First-principles data

Zr6Ta2WTc7C8 (space group Pmm2), (100) surface; DFT (r2SCAN); γ_surf: 1.98 J/m^2
tetragonal TaAs (space group I4_1md, No. 109), (001) surface plane; DFT (r2SCAN); γ_surf: 2.32 J/m^2
cubic CoNi3Si8 (space group Pm-3m, No. 221), (221) surface plane, spin-restricted; DFT (r2SCAN); γ_surf: 1.49 J/m^2
Ti2Co3CuAl2 (space group Pn-3m), (221) surface; DFT (r2SCAN); γ_surf: 2.62 J/m^2
cubic Cs3BiTe3 (space group P2_13, No. 198), (111) surface plane; r²SCAN+rVV10; γ_surf: 0.26 J/m^2
monoclinic BaSc2Se4 (space group P2/m, No. 10), (011) surface plane; DFT (r2SCAN); γ_surf: 0.47 J/m^2
ZnPt3O4 (space group Cmmm), (011) surface; DFT (r2SCAN); γ_surf: 1.46 J/m^2
Ge (space group I41/a), (112) surface; DFT (r2SCAN); γ_surf: 0.79 J/m^2; vs experimental value: Ge (Fd-3m): surface energy 1.06 J/m² ({111} implied)
cubic La3AlO (space group Pm-3m, No. 221), (221) surface plane; r²SCAN+rVV10; γ_surf: 1.24 J/m^2
TlNi2Te2 (space group I4/mmm), (103) surface; DFT (r2SCAN); γ_surf: 0.26 J/m^2
orthorhombic Bi2MoO6 (space group Cmce, No. 64), (130) surface plane; DFT (r2SCAN); γ_surf: 0.49 J/m^2
hexagonal V9Os3Ir2B22 (space group P-6m2, No. 187), (10-13) surface plane; DFT (r2SCAN); γ_surf: 3.25 J/m^2
orthorhombic Ta3BN (space group Cmcm, No. 63), (011) surface plane; DFT (r2SCAN); γ_surf: 3.01 J/m^2
L10 CrPt, (201) surface plane; DFT (r2SCAN); γ_surf: 2.31 J/m^2
monoclinic VCrMn4Co6B6 (space group Pm, No. 6), (102) surface plane; DFT (r2SCAN); γ_surf: 3.13 J/m^2
pyrochlore Tl2Nb2O7, (331) surface plane; DFT (r2SCAN); γ_surf: 0.63 J/m^2
rhombohedral NaFeO2 (space group R32, No. 155), (10-11) surface plane; DFT (r2SCAN) (remark: may be polar); γ_surf: 0.73 J/m^2
VMo (space group Pm-3m), (210) surface; DFT (r2SCAN); γ_surf: 3.17 J/m^2
triclinic La2MoO6 (space group P-1, No. 2), (11-1) surface plane; DFT (r2SCAN); γ_surf: 0.15 J/m^2
reidite (ZrSiO4), (001) surface plane; DFT (r2SCAN); γ_surf: 1.15 J/m^2
tetragonal Pd8Pb (space group I4/mmm, No. 139), (211) surface plane; DFT (r2SCAN); γ_surf: 1.50 J/m^2
hexagonal Ti5FeSb3 (space group P6_3/mcm, No. 193), (11-20) surface plane; DFT (r2SCAN); γ_surf: 1.33 J/m^2
TaPtCu (space group Pnma), (001) surface; DFT (r2SCAN); γ_surf: 2.15 J/m^2
orthorhombic Na4Li7Cu3SnTe9 (space group C222_1, No. 20), (111) surface plane; DFT (r2SCAN) (remark: may be polar); γ_surf: 0.31 J/m^2